r2SCAN on HSE06 geometries run on magnesium monoxide (MgO) in Fm-3m, boron incorporated on the magnesium sublattice adjacent to an oxygen vacancy defect, charge 0, spin 1/2, about Cs symmetry, nucleus: Mg with 5 O at 2.04 to 2.11 Å, 3.9 Å from the atom with the most spin finished: ²⁵Mg NQCC = 1.84 MHz, Voronoi spin population of the atom = 0.123 electrons